{"formula": "La4Ni2Zn3", "sg": "C2/m, monoclinic", "xc": "r2SCAN", "principal EFG component V_zz at the Ni site [×10²¹ V/m²]": 5.43, "EFG asymmetry parameter η at the Ni site": 0.54, "unsigned quadrupole coupling constant (QCC) of Ni [MHz]": 21.3, "max. NQR freq. (Ni) [MHz]": 11.1}